Calculated properties

Sn2Pd2CuAg3 (Amm2) | r2SCAN meta-GGA | computed band gap: 0.00 eV